* amorphous La0.6Al0.4O0.91N0.39 on 4H-SiC: r²SCAN with hybrid band edges (remark: a learned potential made the glass) hole barrier 0.475 eV
* crystalline W3VC4 on amorphous ZrO2 with 2 O/nm² between them: r²SCAN with HSE06 band edges (remark: a learned potential made the glass; doubtful) hole barrier 3.283 eV
* Ru3Ta on amorphous HfSiO4: r²SCAN with HSE06 band edges (remark: a learned potential made the glass; doubtful) hole barrier 4.246 eV
* a-ZrO2 covered by crystalline Ru, with 4.5 O/nm² at the interface: r²SCAN with HSE06 band edges (remark: a learned potential made the glass; doubtful) hole barrier 3.031 eV
* a-ZrO2 covered by AlRu: r²SCAN with HSE06 band edges (remark: a learned potential made the glass; doubtful) hole barrier 3.987 eV
* a-HfO2 covered by crystalline Mo3Pb, with 2 O/nm² at the interface: r²SCAN with HSE06 band edges (remark: a learned potential made the glass; doubtful) hole barrier 3.784 eV
* a-Al2O3 covered by largely disordered AgY: r²SCAN with HSE06 band edges (remark: a learned potential made the glass; doubtful) hole barrier 5.018 eV
* a-Al2O3 covered by Al3Ru: r²SCAN with HSE06 band edges (remark: a learned potential made the glass; doubtful) hole barrier 4.75 eV
* In(101)/monolayer BiOI: r²SCAN+rVV10 with HSE06 band edges (remark: this method failed a lab check: a barrier's change between two contacts, against spectra) hole barrier 2.468 eV
* a-Al2O3 covered by ZrSi3: r²SCAN with HSE06 band edges (remark: a learned potential made the glass; doubtful) hole barrier 4.347 eV
* 4H-SiC–a-Ga0.8Al0.2O1.09N0.27 interface: r²SCAN with hybrid band edges (remark: a learned potential made the glass) hole barrier 2.001 eV
* a-HfO2 covered by crystalline Ir3Cu, with 2 O/nm² at the interface: r²SCAN with HSE06 band edges (remark: a learned potential made the glass; doubtful) hole barrier 2.663 eV
* 4H-SiC–a-Ho0.7Ta0.3O1.8 interface: r²SCAN with hybrid band edges (remark: a learned potential made the glass; 4f levels left out) hole barrier 2.492 eV
* amorphous Y0.6Hf0.4O1.7 on GaN: r²SCAN with hybrid band edges (remark: a learned potential made the glass) hole barrier 1.146 eV
* a-SiO2 covered by Mn3Ca: r²SCAN with HSE06 band edges (remark: a learned potential made the glass; doubtful) hole barrier 6.265 eV
* crystalline HfAlN2 on amorphous ZrO2 with 4.5 O/nm² between them: r²SCAN with HSE06 band edges (remark: a learned potential made the glass; doubtful) hole barrier 4.32 eV
* a-Al2O3 covered by crystalline Ta3Ag, with 7 O/nm² at the interface: r²SCAN with HSE06 band edges (remark: a learned potential made the glass; doubtful) hole barrier 4.089 eV
* a-ZrO2 covered by Hf3Ba: r²SCAN with HSE06 band edges (remark: a learned potential made the glass; doubtful) hole barrier 4.34 eV
* a-HfO2 covered by crystalline Re3Zn, with 2 O/nm² at the interface: r²SCAN with HSE06 band edges (remark: a learned potential made the glass; doubtful) hole barrier 3.421 eV
* a-HfSiO4 covered by RhTa: r²SCAN with HSE06 band edges (remark: a learned potential made the glass; doubtful) hole barrier 4.497 eV
* a-ZrO2 covered by crystalline Cr3Nb, with 4.5 O/nm² at the interface: r²SCAN with HSE06 band edges (remark: a learned potential made the glass; doubtful) hole barrier 3.801 eV
* IrO2(110)/monolayer BiOBr: r²SCAN+rVV10 with HSE06 band edges (remark: the sheet didn't stay whole; this method failed a lab check: a barrier's change between two contacts, against spectra) hole barrier 3.111 eV
* GaN(10-10)–a-SiO2 interface: r²SCAN with HSE06 band edges (remark: a learned potential made the glass; not checked against measurements) hole barrier 0.81 eV, photoemission threshold 5.75 eV; vs lab value: the interface of GaN with SiO2: valence band offset 3.2 eV (GaN's edge is the higher, jet vapour deposited SiO2, F-N plot)
* a-HfO2 covered by crystalline Ti3Mg, with 2 O/nm² at the interface: r²SCAN with HSE06 band edges (remark: a learned potential made the glass; doubtful) hole barrier 4.555 eV